DFT results

When MoZn4In8Sn3P16 in P-4m2 is calculated with r²SCAN, the density is 4.62 g/cm³, the energy above competing phases is 73 meV/atom and the cohesive energy is 3.24 eV/atom. We ran r²SCAN on Ta3Ru8Sn5 in Cm and found that its density is 12.19 g/cm³, its energy above competing phases is 14 meV/atom, its cohesive energy is 5.94 eV/atom and its states at Fermi level is 0.25 per eV per atom. We ran r²SCAN on Mg$_{5}$O$_{9}$Zn$_{4}$ in C2/m, no. 12 and found that its density is 5.13 g/cm³, its energy above competing phases is 41 meV/atom and its cohesive energy is 4.56 eV/atom. When EuGe$_{16}$Te$_{31}$ in P1, no. 1 is calculated with HSEsol, the density is 5.37 g/cm³ and the energy above competing phases is 55 meV/atom. We ran r²SCAN on CaB$_{5}$C$_{2}$N$_{2}$H$_{3}$ in Cmc2$_{1}$, no. 36 and found that its density is 2.13 g/cm³, its energy above competing phases is 82 meV/atom and its cohesive energy is 5.59 eV/atom. We ran r2SCAN+rVV10 on RaS$_{4}$Se$_{3}$ in P3, no. 143 and found that its density is 4.26 g/cm³, its energy above competing phases is 85 meV/atom and its cohesive energy is 3.31 eV/atom. When Ni8C in C2/m is calculated with GGA-PBEsol, the density is 8.82 g/cm³, the energy above competing phases is 87 meV/atom and the states at Fermi level is 1.28 per eV per atom. We ran r2SCAN+rVV10 on MgTcO4F in C2/c and found that its density is 3.44 g/cm³, its energy above competing phases is 41 meV/atom and its cohesive energy is 5.18 eV/atom. Measurements on B4C (R-3m) find a density of 2.5 g/cm³ (bulk ceramic) and a cohesive energy of 3020 kJ/mol. When B$_{4}$C in Cm, no. 8 is calculated with r²SCAN, the density is 2.54 g/cm³, the energy above competing phases is -42 meV/atom and the cohesive energy is 6.60 eV/atom. When MnO$_{3}$Ra in P6$_{3}$/mmc, no. 194 is calculated with r2SCAN+U, the density is 7.54 g/cm³ and the energy above competing phases is -44 meV/atom. When B$_{4}$Li in Cmmm, no. 65 is calculated with r²SCAN, the density is 1.79 g/cm³, the energy above competing phases is 68 meV/atom, the cohesive energy is 5.43 eV/atom and the states at Fermi level is 0.01 per eV per atom. When GeS$_{14}$Sc$_{2}$Zr$_{5}$ in P-1, no. 2 is calculated with r²SCAN, the density is 3.40 g/cm³ and the cohesive energy is 5.43 eV/atom.